formula; space group; system; theory; remark; result
Ga2S2Se; P-3m1, trigonal; same cell size and shape as Sc2S2Se; DFT-LDA; -; average DOS within approximately ±0.2 eV of the Fermi level 0.517 states/eV per atom
Ru2Ni2GeSi; P-6m2, hexagonal; -; TPSS; -; average DOS within approximately ±0.2 eV of the Fermi level 0.759 states/eV per atom
K2MnCoF6; P4/mmm; +2.4% uniaxial strain along [100], other dimensions held; GGA-PBEsol; not the ground state; "average DOS within approximately ±0.2 eV of the Fermi level 0.563 states/eV per atom; spin polarization near E_F -72.89 %; maximum local spin moment 3.995 μ_B; energy relative to the unstrained structure 2.734 meV atom⁻¹; uniaxial stress (tension positive) 2.515 GPa"
Nb3IrSi4; Pm, monoclinic; -; GGA-PBEsol; -; average DOS within approximately ±0.2 eV of the Fermi level 0.542 states/eV per atom
WCo7; P4/mmm, tetragonal; -; r²SCAN; -; "average DOS within approximately ±0.2 eV of the Fermi level 0.742 states/eV per atom; spin polarization near E_F -66.99 %; maximum local spin moment 2.023 μ_B"
NbWSe2Te2; P3m1, trigonal; ε = +3.6% along [1-100], all other strain components zero; rev-vdW-DF2; -; "average DOS within approximately ±0.2 eV of the Fermi level 0.561 states/eV per atom; energy relative to the unstrained structure 11.77 meV atom⁻¹; uniaxial stress (tension positive) 4.491 GPa"
IrNi3Si2; P-3m1, trigonal; -; r²SCAN; -; average DOS within approximately ±0.2 eV of the Fermi level 0.392 states/eV per atom
Ti2W3; Fmmm; -2.25% biaxial strain in the (010) plane; PBE+D3(BJ); -; "average DOS within approximately ±0.2 eV of the Fermi level 1.053 states/eV per atom; energy relative to the unstrained structure 18.62 meV atom⁻¹; avg. in-plane stress (+ = tension) -8.737 GPa"
Hf2ZrTiN4; Cmmm, orthorhombic; -; GGA-PBEsol; -; average DOS within approximately ±0.2 eV of the Fermi level 0.350 states/eV per atom
TaVCo4; F-43m, cubic; under uniaxial strain of -3.6% in the [001] direction; DFT-LDA; -; "average DOS within approximately ±0.2 eV of the Fermi level 1.733 states/eV per atom; maximum local spin moment 0.000 μ_B"
Nb4CN3; P-3m1, trigonal; -; DFT-LDA; -; average DOS within approximately ±0.2 eV of the Fermi level 0.301 states/eV per atom
ordered Cd0.5Mg0.5; P-6m2, hexagonal; same cell size and shape as CdZn; DFT-LDA; -; "average DOS within approximately ±0.2 eV of the Fermi level 0.255 states/eV per atom; ⟨v_F⟩ 12.34 10⁵ m/s; Hill shear modulus 39.32 GPa; E_VRH 105.2 GPa; C11 215.0 GPa; C12 105.1 GPa"
A15 Cr3Si; -; -; BLYP; -; average DOS within approximately ±0.2 eV of the Fermi level 0.749 states/eV per atom
ordered Sn0.875Ge0.125; Cm, monoclinic; -; DFT-LDA; -; average DOS within approximately ±0.2 eV of the Fermi level 0.092 states/eV per atom
Ti2CoCu; P4/mmm, tetragonal; (100)-plane biaxial strain: +2%, cell clamped out of plane; GGA-PBEsol; -; "average DOS within approximately ±0.2 eV of the Fermi level 1.271 states/eV per atom; spin polarization near E_F 7.62 %; maximum local spin moment 0.733 μ_B"
ZrTi2Nb2N5; R3m, rhombohedral; -; GGA-PBE; doubtful; average DOS within approximately ±0.2 eV of the Fermi level 0.398 states/eV per atom
Ti4CN3; Cmmm; -; GGA-PBEsol; -; average DOS within approximately ±0.2 eV of the Fermi level 0.353 states/eV per atom
Sr2NiCoO6; P4/mmm, tetragonal; -3.6% biaxial strain parallel to (100); GGA-PBEsol; -; "average DOS within approximately ±0.2 eV of the Fermi level 0.816 states/eV per atom; spin polarization near E_F -75.33 %; maximum local spin moment 1.735 μ_B; energy relative to the unstrained structure 28.32 meV atom⁻¹; avg. in-plane stress (+ = tension) -11.85 GPa"
Cr3B4; Immm, orthorhombic; (001)-plane biaxial strain: +2%, cell clamped out of plane; GGA-PBE; -; "average DOS within approximately ±0.2 eV of the Fermi level 0.739 states/eV per atom; energy relative to the unstrained structure 13.52 meV atom⁻¹; avg. in-plane stress (+ = tension) 13.02 GPa"
WMo2; P-3m1, trigonal; under uniaxial strain of +2.4% in the [0001] direction; GGA-PBE; -; "average DOS within approximately ±0.2 eV of the Fermi level 0.551 states/eV per atom; ⟨v_F⟩ 7.632 10⁵ m/s"
TiWAl6; P4/mmm; -1.6% biaxial strain in the (001) plane; GGA-PBE; -; "average DOS within approximately ±0.2 eV of the Fermi level 0.321 states/eV per atom; energy relative to the unstrained structure 7.965 meV atom⁻¹; avg. in-plane stress (+ = tension) -5.287 GPa"
CoAl4; R-3m, rhombohedral; -; GGA-PBEsol; -; "average DOS within approximately ±0.2 eV of the Fermi level 0.488 states/eV per atom; spin polarization near E_F -19.13 %; maximum local spin moment 0.651 μ_B"
TiNi2Ag; Fm-3m, cubic; -; r²SCAN; -; "average DOS within approximately ±0.2 eV of the Fermi level 0.870 states/eV per atom; ⟨v_F⟩ 3.660 10⁵ m/s"
RuSi; P6_3/mmc, hexagonal; 4.5 GPa; GGA-PBEsol; -; average DOS within approximately ±0.2 eV of the Fermi level 0.507 states/eV per atom
Heusler Co2MnSi; Fm-3m; -; r²SCAN; doubtful; "average DOS within approximately ±0.2 eV of the Fermi level 0.282 states/eV per atom; spin polarization near E_F 99.23 %"
W3Mo3B2P2; Amm2, orthorhombic; +1% biaxial strain parallel to (001); GGA-PBEsol; -; "average DOS within approximately ±0.2 eV of the Fermi level 0.548 states/eV per atom; energy relative to the unstrained structure 3.466 meV atom⁻¹; avg. in-plane stress (+ = tension) 4.298 GPa"
L12 ScPt3; Pm-3m, cubic; -; GGA-PBE; -; "average DOS within approximately ±0.2 eV of the Fermi level 0.709 states/eV per atom; Hill shear modulus 91.96 GPa; E_VRH 238.8 GPa; C11 286.4 GPa; C12 153.2 GPa; C44 114.1 GPa"
Mo2CrN3; P-3m1, trigonal; 1.5 GPa; GGA-PBE; -; "average DOS within approximately ±0.2 eV of the Fermi level 0.613 states/eV per atom; spin polarization near E_F 31.73 %; maximum local spin moment 2.365 μ_B"
auricupride (AuCu3); -; -; r²SCAN; -; average DOS within approximately ±0.2 eV of the Fermi level 0.251 states/eV per atom
Hf4CN3; Cmmm, orthorhombic; (100)-plane biaxial strain: +3%, cell clamped out of plane; r²SCAN; -; "average DOS within approximately ±0.2 eV of the Fermi level 0.258 states/eV per atom; energy relative to the unstrained structure 41.01 meV atom⁻¹; avg. in-plane stress (+ = tension) 17.57 GPa"
NbMo3N4; P-6m2, hexagonal; (10-10)-plane biaxial strain: +2%, cell clamped out of plane; r²SCAN; -; "average DOS within approximately ±0.2 eV of the Fermi level 0.351 states/eV per atom; energy relative to the unstrained structure 21.11 meV atom⁻¹; avg. in-plane stress (+ = tension) 16.04 GPa"
GaBNSb; P-6m2, hexagonal; 1 GPa; DFT-LDA; doubtful; average DOS within approximately ±0.2 eV of the Fermi level 0.068 states/eV per atom